With r2SCAN meta-GGA, we obtain for the (1 2 1) surface plane of MnFeB (Ima2, #46) a surface energy γ of 2.4 J m⁻². With DFT (PBEsol), we obtain for the (2 2 1) surface plane of Sc5Hf3Ni8 (Pm-3m, #221) (non-spin-polarized) a surface energy γ of 1.8 J m⁻². Calculations on LaMnAlO4 (P1, #1) with r2SCAN+U yield a highest magnetic moment on any atom of 4.21 μB, a saturation magnetisation μ_0M_s of 0.00 T and an E(lowest non-FM order) − E(FM) of -75 meV per magnetic atom. Calculations on ZrNbGe (I4/mmm, #139) with r2SCAN meta-GGA yield a K0 of 152 GPa. With HSE06 hybrid DFT, we obtain for beta-Fe2O(PO4) (I41/amd) an E_form of -2.1 eV per atom. Calculations on 6H-BaTiHO2 with r2SCAN meta-GGA yield a K0 of 111 GPa. Calculations on Co3TiS5 (C2/m) with r2SCAN+rVV10 yield a cell volume per atom of 15 Å3/atom. Calculations on TiIn2Sn (Pmn21) with r2SCAN meta-GGA yield an E_form of -0.2 eV per atom.